| crystal | space group | case | functional | remark | result | experiment |
|---|---|---|---|---|---|---|
| zirconium tin platinum sulfide (ZrSn2PtS8) | C2/m | Ga at the Sn position (Ga_Sn), 1 out of 4 | TM | - | calculated largest energy gap near the Fermi level 0.753 eV; calculated gap between the highest occupied and lowest unoccupied levels 0.000 eV | - |
| M-type LuTaO4 | C2/c | H at the O position (H_O) (3-fold site), with 12.5% hydrogen | DFT (PBEsol) | - | calculated largest energy gap near the Fermi level 3.076 eV; calculated gap between the highest occupied and lowest unoccupied levels 0.213 eV | - |
| potassium iron selenide (KFeSe2) | C2/c | Ti at the Fe position (Ti_Fe), 1 out of 8 | hybrid DFT (HSE06) | - | calculated largest energy gap near the Fermi level 1.131 eV; calculated gap between the highest occupied and lowest unoccupied levels 0.696 eV; net spin magnetization integrated over the cell 4 Bohr magnetons; highest spin moment of any atom 3.627 Bohr magnetons | - |
| rubidium lanthanum thallium iodide (RbLaTl2I6) | R3 | Pb at the Tl position (Pb_Tl) (site 1 of 2), 1 out of 6 | hybrid DFT (HSE06) | - | calculated largest energy gap near the Fermi level 2.691 eV; calculated gap between the highest occupied and lowest unoccupied levels 0.742 eV; net spin magnetization integrated over the cell 1 Bohr magnetons; highest spin moment of any atom 0.362 Bohr magnetons | - |
| Si3C | R3 | N at the C position (N_C) (site 3 of 3), 1 out of 12 | DFT (r2SCAN) | doubtful: a missing or small moment may come from starting with too little spin, or none | calculated largest energy gap near the Fermi level 0.422 eV; calculated gap between the highest occupied and lowest unoccupied levels 0.000 eV | - |
| cryolite-type Na3NiF6 | - | Cl at the F position (Cl_F) (site 2 of 3), 1 out of 24 | PBE0 | - | calculated largest energy gap near the Fermi level 3.710 eV; calculated gap between the highest occupied and lowest unoccupied levels 3.710 eV; net spin magnetization integrated over the cell 4 Bohr magnetons; highest spin moment of any atom 0.883 Bohr magnetons | - |
| Hf3ZrTiSe10 | - | sheet | HISS | - | calculated largest energy gap near the Fermi level 1.325 eV; calculated gap between the highest occupied and lowest unoccupied levels 1.325 eV | - |
| scandium nickel oxide (Sc2Ni2O7) | Fd-3m | Pd at the Ni position (Pd_Ni), 1 out of 8 | hybrid DFT (HSE06) | - | calculated largest energy gap near the Fermi level 2.114 eV; calculated gap between the highest occupied and lowest unoccupied levels 2.114 eV | - |
| CuI2O6 | P2_1 | Au at the Cu position (Au_Cu), 1 out of 4 | hybrid DFT (HSE06) | doubtful | calculated largest energy gap near the Fermi level 2.085 eV | - |
| SrScPO | Pmc2_1 | - | DFT-LDA | - | calculated largest energy gap near the Fermi level 1.250 eV; calculated gap between the highest occupied and lowest unoccupied levels 1.250 eV | - |
| cesium yttrium zinc telluride (CsYZnTe3) | Cmcm | As at the Te position (As_Te) (6-fold site), 1 out of 18 | hybrid DFT (HSE06) | - | calculated largest energy gap near the Fermi level 1.996 eV; calculated gap between the highest occupied and lowest unoccupied levels 0.000 eV | - |
| magnesium tin zinc oxide (Mg2SnZnO4) | Pm | - | AM05 | - | calculated largest energy gap near the Fermi level 1.378 eV; calculated gap between the highest occupied and lowest unoccupied levels 1.378 eV | - |
| monoclinic Y2O3 | - | - | MS0 | - | calculated largest energy gap near the Fermi level 4.647 eV; calculated gap between the highest occupied and lowest unoccupied levels 4.647 eV | Y2O3 (Ia-3): band gap 5.8 eV |
| LaGaOSe2 | Pca2_1 | - | DD-RSH-CAM+SOC | - | calculated largest energy gap near the Fermi level 2.819 eV; calculated gap between the highest occupied and lowest unoccupied levels 2.819 eV | - |
| barium scandium oxide (BaSc2O4) | Cmcm | - | hybrid DFT (HSE06) | - | calculated largest energy gap near the Fermi level 4.174 eV; calculated gap between the highest occupied and lowest unoccupied levels 4.174 eV | - |
| Ba2BiSbO6 | C2/m | Zn substituting for Bi, 1 in 4 | r2SCAN+rVV10 | - | calculated largest energy gap near the Fermi level 2.241 eV; calculated gap between the highest occupied and lowest unoccupied levels 0.000 eV | - |
| akimotoite (MgSiO3) | R-3 | Pt at the Mg position (Pt_Mg), 1 out of 8 | hybrid DFT (HSE06) | - | calculated largest energy gap near the Fermi level 3.258 eV; calculated gap between the highest occupied and lowest unoccupied levels 3.258 eV; net spin magnetization integrated over the cell 2 Bohr magnetons; highest spin moment of any atom 1.315 Bohr magnetons | undoped MgSiO3 (enstatite, Pbca): band gap 8.8 eV (300 K, normal-incidence specular reflectance) |
| potassium manganese selenide (K2MnSe2) | Ibam | Zn at the Mn position (Zn_Mn), 1 out of 6 | hybrid DFT (HSE06) | not the ground state | calculated largest energy gap near the Fermi level 2.644 eV; calculated gap between the highest occupied and lowest unoccupied levels 2.644 eV; net spin magnetization integrated over the cell 25 Bohr magnetons; highest spin moment of any atom 4.510 Bohr magnetons | - |
| MgLa2GeO6 | R-3 | In at the Ge position (In_Ge), 1 out of 4 | BLYP | - | calculated largest energy gap near the Fermi level 4.291 eV; calculated gap between the highest occupied and lowest unoccupied levels 0.000 eV | - |
| purpurite (MnPO4) | - | Ti at the Mn position (Ti_Mn), with 25% titanium | PBE0 | not the ground state; doubtful | calculated largest energy gap near the Fermi level 1.395 eV | - |
| HfGe3Si2N8 | R3m | neutral Ge vacancy, 28-atom cell | HISS | - | calculated largest energy gap near the Fermi level 3.048 eV; calculated gap between the highest occupied and lowest unoccupied levels 3.048 eV | - |
| ordered ZrS0.5Se1.5 | - | As at the Se position (As_Se) (site 3 of 3) in a sheet, 1 out of 18 | SOGGA | - | calculated largest energy gap near the Fermi level 0.430 eV; calculated gap between the highest occupied and lowest unoccupied levels 0.000 eV | - |
| stannite Cu2CdSiTe4 | - | Ga at the Cu position (Ga_Cu), 1 out of 8 | hybrid DFT (HSE06) | doubtful | calculated largest energy gap near the Fermi level 0.666 eV; net spin magnetization integrated over the cell 0.000 Bohr magnetons | - |
| yttrium scandium aluminum nitride (Y3Sc2AlN6) | Cm | - | hybrid DFT (HSE06) | - | calculated largest energy gap near the Fermi level 1.295 eV; calculated gap between the highest occupied and lowest unoccupied levels 1.295 eV | - |